Calculated properties

Calculations on a bilayer of MoSiGeN4 (N-Ge-N-Mo-N-Si-N from the bottom) on MoSiGeN4 (N-Si-N-Mo-N-Ge-N from the bottom) sliding from AbBcBbA BaAcAaB to AbBcBbA CbBaBbC stacking (bottom-up stacking notation, uppercase anions) with LDA (remark: not checked against measurements) yield a lattice constant (fixed at the lone layer's) of 2.927 Å, a sliding barrier (out of AbBcBbA BaAcAaB stacking) of 36.75 meV per unit cell, a sliding barrier per area (out of AbBcBbA BaAcAaB stacking) of 4.952 meV/Å², a sliding barrier (out of AbBcBbA CbBaBbC stacking) of 0.68 meV per unit cell and a peak interlayer shear stress (out of AbBcBbA BaAcAaB stacking) of 1047 MPa.

With RPBE//rev-vdW-DF2, we obtain for the reaction RuH2* → RuH* + H* on Al/Ru-terminated RuAl(110) an activation barrier from the adsorbed reactant of 0.15 eV.

Calculations on a substitutional Zn impurity neighboring the vacancy (Zn_Ni–V_Ni) in fcc Ni (minimum-energy geometry along the jump path) with PBEsol (remark: the same calculation in RPBE missed its lab check) yield a relaxation volume of -1.8 Å³.

With r²SCAN, we obtain for a Ga atom (bonded to 4 O; to 5 O without the defect; 2.20 Å from the defect) at an O vacancy holding one H (charge +1; as H on metal; the missing O was bonded to 1 In and 2 Ga; nearest metals Ga at 1.8 Å, Ga at 2.2 Å, In at 3.3 Å, In at 3.4 Å and Ga at 3.5 Å) in a-In–Ga–Zn–O with cation ratio In:Ga:Zn = 1:2:1 (remark: not checked against measurements; a learned potential made the glass; without the cell's charged background, about 0.2 eV higher per unit of positive charge; with the core hole its sign may differ) an initial-state Ga 1s binding-energy shift (relative to its element's mean in the defect-free film) of 0.41 eV and an initial-state Ga 1s binding-energy shift (relative to the same atom without the defect) of 0.48 eV.

With r2SCAN+rVV10, we obtain for polar Pca2₁ ZrO₂ with cation-site fractions of 6.25% Y and 6.25% V (no applied stress, random alloy modelled by one Zr₂₈Y₂V₂O₆₄ SQS, single-domain, axis convention: 1 the longest axis, 3 parallel to P on the fluorite-referenced branch) (remark: functionals disagree widely) a clamped-ion piezoelectric constant e33 of 0.58 C/m² and an internal-strain part of the piezoelectric constant e33 of -3.56 C/m².

With r2SCAN on HSE06 geometries, we obtain for Ga replacing Al neighboring interstitial Cu (Ga_Al–Cuᵢ) in α-Al₂O₃ [R-3c, no. 167] (charge +2, spin 1/2, about C1 symmetry, nucleus: O with 4 Al at 1.89 to 2.07 Å and 1 Cu at 2.04 Å, 2.04 Å from the atom with the most spin) (remark: in a test radical the isotropic part was over 25% off the all-electron value) an isotropic ¹⁷O hyperfine coupling a of -5.06 MHz and an axial ¹⁷O hyperfine coupling b (A∥ = a + 2b) of -4.58 MHz.

With RPBE//rev-vdW-DF2, we obtain for the reaction CH3CH* → CH3C* + H* on Si/Ti-terminated Ti5Si3(0001) (remark: the program warned about an electronic state) an activation barrier from the adsorbed reactant of 0.52 eV.

With transition-state theory on RPBE with r2SCAN+rVV10's prefactor, we obtain for a single Mn adatom on the Au(100) surface (remark: the same calculation in r2SCAN+rVV10 missed its lab check on barriers) a rate per path of hopping in the easiest direction (25 °C) of 1.7 s⁻¹, a rate per path of hopping in the easiest direction (100 °C) of 520 s⁻¹, a rate per path of hopping in the easiest direction (250 °C) of 360000 s⁻¹ and a rate per path of hopping in the easiest direction (400 °C) of 1.4e+07 s⁻¹.

With collision theory for hard spheres 5 Å across, we obtain for the gas-phase abstraction Ti(N(CH3)2)2Cl2 + Cl → Ti(CH3NCH2)(N(CH3)2)Cl2 + HCl (remark: not checked against measurements; no saddle was found, and the real rate may be far lower) a log10 of an upper bound on the rate constant in cm³ molecule⁻¹ s⁻¹ (100 °C, high-pressure limit) of -9.4, a log10 of an upper bound on the rate constant in cm³ molecule⁻¹ s⁻¹ (200 °C, high-pressure limit) of -9.3, a log10 of an upper bound on the rate constant in cm³ molecule⁻¹ s⁻¹ (300 °C, high-pressure limit) of -9.3 and a log10 of an upper bound on the rate constant in cm³ molecule⁻¹ s⁻¹ (400 °C, high-pressure limit) of -9.3.

With RPBE//r2SCAN+rVV10, we obtain for the reaction O-H* + ZnEt2 → O-ZnEt* + C2H6 (first ligand exchange) on hydroxylated rutile SnO2(110), with 4.7 terminal OH and 4.7 bridging OH per nm² (1.29 nm² cell) (remark: not checked against measurements; sensitive to the slab's thickness) a reaction energy (from the separated reactants to the separated products) of -0.83 eV, a reaction energy (from the separated reactants to the separated products, at the best site found) of -1.20 eV, a reaction energy (from the separated reactants to the adsorbed products, before desorption) of -0.68 eV and a desorption energy of the gaseous product of -0.15 eV.

Calculations on GaSb (space group F-43m) doped with Si to 1.1×10²¹ cm⁻³ (6.25% substitution of Ga) (non-SOC calculation, ordered array of charge-neutral dopants, undoped r2SCAN+rVV10 cell parameters) with r²SCAN (remark: not checked against measurements) yield a shift of the valence band edge on doping (aligned at the host's cores) of -0.098 eV, a spectral weight kept by the valence band edge of 98 %, a share of the valence band edge on Si of 0.7 %, a shift of the conduction band edge on doping (aligned at the host's cores) of -0.181 eV, a spectral weight kept by the conduction band edge of 93 % and a share of the conduction band edge on Si of 5.0 %.

Calculations on Ba replacing Hf neighboring N replacing O (Ba_Hf–N_O) in baddeleyite-type HfO₂ (charge state -1, at the O site coordinated by 3 Hf at 2.04–2.14 Å) with r²SCAN (remark: such values missed their lab check) yield an initial-state O 1s binding-energy shift from the perfect crystal (one atom 2.9 Å from the defect's centre, the highest in value of 4 sorts there) of 0.28 eV, an initial-state O 1s binding-energy shift from the perfect crystal (one atom 3.2 Å from the defect's centre) of -0.53 eV, an initial-state O 1s binding-energy shift from the perfect crystal (one atom 3.3 Å from the defect's centre) of -0.58 eV, an initial-state O 1s binding-energy shift from the perfect crystal (one atom 3.4 Å from the defect's centre) of -0.24 eV, an initial-state O 1s binding-energy shift from the perfect crystal (one atom 4.0 Å from the defect's centre, the lower in value of 2 sorts there) of -0.73 eV and an initial-state O 1s binding-energy shift from the perfect crystal (one atom 4.0 Å from the defect's centre, the higher in value of 2 sorts there) of -0.67 eV.